Calculated properties

Task: estimate the DFT-PBEsol result for a (1 1 0)-oriented surface of HfS2 (space group I-42d) (7.8 Å thick layer) (remark: doubtful: the cells may differ in a second way, such as a distortion that only some of them made, so their differences needn't come from the stated change).
Answer: electron affinity 4.87 eV

Task: estimate the DFT-PBEsol result for a neutral O monovacancy (4-fold site) in SnHfSr2O6 (space group I4/m) (30-atom supercell, elemental reference states).
Answer: formation energy 4.64 eV

Task: estimate the PBE+rVV10L result for the (110) surface of TiSnS4 (space group Imma) (7.6 Å film).
Answer: ionization energy 6.21 eV

Q: What does DFT-PBE give for GaFe2N (space group P2_1)?
A: The net magnetic moment is 0.48 μB/atom.